Calculated properties

We ran r2SCAN on monoclinic Si13As9 (No. 10) and found that its formation enthalpy is -0.07 eV atom⁻¹.

When cubic Be3Al5B4 (No. 215) is calculated with r2SCAN, the net spin moment is 0.00 μB/atom.

When a (100) slab of tetragonal Mg5HgSi (No. 123) is calculated with r2SCAN, the surface energy per unit area is 0.74 J m⁻².

When 2H delafossite CuCoO2 is calculated with r2SCAN, the formation enthalpy is -1.11 eV atom⁻¹.

We ran Boltzmann equation in PET-MAD, on a structure that the potential relaxed and DFT didn't on monoclinic K2LiAsO4 (No. 12) (temperature: 300) and found that its fractional contribution of the wave-like channel to κ_ph at T = 300 K from the BTE using a machine-learning potential (MLP) is 29.00 %, its MLIP-BTE ratio of four-phonon to total scattering for heat-conducting modes at T = 300 K is 22.0 %, its thermal-conductivity-weighted median phonon mean free path at 300 K from the BTE with a machine-learning interatomic potential is 5.1 nm, its κ_L along a at 300 K (MLIP, BTE) is 1.59 W/(m K), its lattice thermal conductivity along the b axis at 300 K from the Boltzmann transport equation with a machine-learning potential is 1.36 W/(m K) and its c-axis lattice thermal conductivity at 300 K from the Boltzmann transport equation with a machine-learned potential is 1.03 W/(m K).

When a (20-1) slab of monoclinic GeSiF6 (No. 15) is calculated with r2SCAN+rVV10, the surface energy per unit area is 0.43 J m⁻².

We ran r2SCAN on orthorhombic RhAl3 (No. 63) and found that its density is 5.16 g/cm³, its cohesive energy is 4.73 eV atom⁻¹ and its total density of states (TDOS) at E_F is 0.245 per eV per atom.

When orthorhombic Cs2GeCl2F2 (No. 62) is calculated with r2SCAN+rVV10, the density is 3.59 g/cm³, the energy relative to the most stable decomposition products is 55 meV/atom and the cohesive energy is 3.74 eV atom⁻¹.